DFT results

Bi2(CO3)F4 [Ama2]
functional: HSE
computed electronic band gap: 5.57 eV

MgCd4S5 [I-4]
functional: DD-RSH-CAM with spin-orbit coupling
computed electronic band gap: 3.24 eV